| compound | case | functional | remark | result |
|---|---|---|---|---|
| otherwise Cl-terminated Si(001)-(2×1) | reaction SiHCl(g) → SiHCl* (addition to dangling bonds; the Si atom bridges the two sites) at the two atoms of one dimer (bare Si and bare Si), slab area 2.36 nm² per cell | r²SCAN+rVV10 | this method missed its lab check on barriers; no saddle was found | activation barrier (from the start of the path) 0.00 eV |
| α-cristobalite SiO2(101) surface with a single-silanol density of 4.9 nm⁻² | reaction O-Mo(NtBu)2(NMe2)* + H2O → O-Mo(NtBu)2(OH)* + HNMe2 (co-reactant's ligand exchange; following O-H* + Mo(NtBu)2(NMe2)2 → O-Mo(NtBu)2(NMe2)* + HNMe2; the grafted Mo is bonded to one O of the surface), periodic surface cell, 1.63 nm² | rev-vdW-DF2//r²SCAN+rVV10 | r2SCAN+rVV10 missed its lab check on barriers | barrier height referenced to the adsorbed state 0.50 eV; apparent activation energy (TS relative to the separated reactants) -0.19 eV; activation energy of the reverse reaction starting from the adsorbed products 0.46 eV; energetic span δE, max(E_j − E_i) with state j after state i, desorption included 0.81 eV |